ordered GaTe0.25S0.75 (space group P3m1), substitutional As impurity at the Te site, 1/4 substitution by r2SCAN+D3(BJ) → computed widest band gap in the vicinity of the Fermi level 0.470 eV, computed HOMO-LUMO energy gap ΔEHL 0.000 eV
Tl4Br3At (space group Cmmm), substitutional Pb impurity at the Tl site (next to 2 At and 4 Br), 1/16 substitution by GGA-PBEsol → ΔE_sub 1.06 eV
YNbN2 (space group Pnma) by HSE → N(E) within ~0.4 eV of EF 0.200 states/eV per atom
CdSn3Te4 (space group Pm-3m) by r²SCAN → computed energy gap 0.00 eV; vs observed: CdSn3Te4 (rock salt, Fm-3m): optical gap = 0.8 eV (film, 298 K, direct, approximate, optical transmission)
Au4AgZn2Al (space group R-3m), neutral Zn on the Ag site, periodic cell with 32 atoms by r²SCAN → N(E) within ~0.4 eV of EF 0.252 states/eV per atom
Sc2Hf2Ir3 (space group R-3m) by r2SCAN+D3(BJ)-ATM+SOC → N(E) within ~0.4 eV of EF 0.343 states/eV per atom
TiSn2PtSe8 (space group P3m1) by HSEsol → computed widest band gap in the vicinity of the Fermi level 0.326 eV, computed HOMO-LUMO energy gap ΔEHL 0.326 eV
SnHg3Se4 (space group I-42m) by r²SCAN → heat of formation -0.19 eV per atom
La2Pt3HgSn4 (space group P-4m2) by r²SCAN → cell length a 4.634 Å, c 10.95 Å, volumetric mass density 10.87 g/cm3, mean NN distance 2.829 Å, mean separation ⟨d⟩ between mercury and its 4 closest neighbors 2.781 Å
CaLaPd2As2(11-20) (space group P-3m1), 6.4 Å thick film by GGA-PBEsol → work function φ 4.09 eV
CrTi2ZrN4 (space group R3m) by SevenNet-0 (machine-learned potential) → arithmetic mean of the Voigt and Reuss shear moduli 79.70 GPa, Young's modulus (Voigt–Reuss–Hill average) 216.1 GPa, C11 370.5 GPa, C12 214.2 GPa, C13 194.8 GPa, C33 309.9 GPa
gamma′-Ni3Al(311) (space group Pm-3m), 4.2 Å thick film by GGA-PBEsol → mean NN distance 2.356 Å, film thickness (nucleus to nucleus) 3.041 Å, minimum distance between any two atoms 2.333 Å
AmBi (space group R-3m) by GGA-PBEsol (remark: doubtful) → N(E) within ~0.4 eV of EF 2.253 states/eV per atom
Rh2Cu5 (space group P-1), substitutional Au impurity at the Cu site (next to 8 Cu and 4 Rh), 1/20 substitution by r²SCAN → ΔE_sub 0.18 eV
PdAu2Zn5 (space group C2/m), substitutional Ni impurity at the Pd site, 1/4 substitution by r²SCAN → cell length a 5.872 Å, b lattice parameter 5.847 Å, c 7.433 Å, doped-site bond distance d_avg, averaged over the 14 nearest neighbours 2.786 Å, volume change per atom -1.062 %
B3N2P(100) (space group I-4m2), 8.3 Å thick film by HISS → computed energy gap 1.53 eV
KCu3Se2 (space group C2/m), substitutional Ni impurity at the Cu site (9-fold site), 1/18 substitution by r2SCAN+rVV10 → total spin moment per cell 1 μ_B, maximum local spin moment 0.729 μ_B
Ga7P3As2Sb2 (space group Cm), neutral Sb on the P site (site 2 of 3), 42-atom supercell, referenced to the pure elements by r2SCAN+SOC (remark: doubtful: it includes the strain energy of another functional's geometry) → ΔEf 0.54 eV
ordered MgSn0.5Ge0.5N2 (space group Pc) by HSE06+BSE → real part of the complex refractive index at 589 nm with excitonic effects 2.396
Ti2SiAsTe2 (space group P-4m2), two-dimensional structure, 3 layers thick by r2SCAN-L → N(E) within ~0.2 eV of EF 0.348 states/eV per atom
Sr3Al2Ge2, (010)-oriented film, ≈7 Å thick, Al → Sn substitution at the outermost Al sites by GGA-PBEsol → work function φ 3.34 eV
CuIrGeS4 (space group Imma), neutral Ir-on-Ge antisite, 28-atom cell by r²SCAN (remark: doubtful: the moment doesn't fit the electron count, so bands are partly filled on this k-mesh) → total spin moment per cell 0.659 μ_B, maximum local spin moment 0.054 μ_B
LaZnSbS (space group R-3m), substitutional Te impurity at the Sb site, 1/8 substitution by GGA-PBEsol → ΔE_sub -0.37 eV
CaMgY2(110) (space group P4/mmm), 5.3 Å thick film by r2SCAN+SOC → work function φ 3.10 eV
LiSnS2(10-10) (space group R-3m), 5.4 Å thick film by TASK (remark: doubtful) → work function φ 4.73 eV
YPt9Ga2 (space group P4/mmm), neutral vacancy on the Ga sublattice, 24-atom supercell, referenced to the pure elements by HSE (remark: doubtful: it includes the strain energy of another functional's geometry) → ΔEf 3.31 eV
La3TlC (space group Pm-3m), neutral C vacancy, 35-atom cell, from the pure elements by HSE (remark: doubtful: it includes the strain energy of another functional's geometry) → ΔEf -0.18 eV
SrBiFeTiO6 (space group R3), N substituting for O (next to 1 Fe and 1 Ti), 1 in 24 by DD-r2SCANH (remark: not the ground state) → computed widest band gap in the vicinity of the Fermi level 1.586 eV, computed HOMO-LUMO energy gap ΔEHL 1.586 eV, total spin moment per cell 19 μ_B, maximum local spin moment 4.128 μ_B
ordered In0.5Al0.5As(11-20) (space group P3m1), 12.4 Å thick film by HSE → mean NN distance 2.489 Å, film thickness (nucleus to nucleus) 11.14 Å, minimum distance between any two atoms 2.415 Å
PdZrSb2, (100)-oriented film, film thickness ~8 Å, plane indexed on the ordered lattice, As replacing the outermost Sb atoms by r²SCAN → computed energy gap 0.00 eV
Ca2Pd3Zn (space group R-3m), neutral Ca vacancy, 24-atom cell by optB88-vdW → N(E) within ~0.4 eV of EF 0.355 states/eV per atom
FrCs2NbO4 (space group I-42m) by DD-RSH-CAM → computed energy gap 6.73 eV